* tetragonal KZn₂AcF₈ (#82): r2SCAN meta-GGA mean atomic volume 15.6 A^3/atom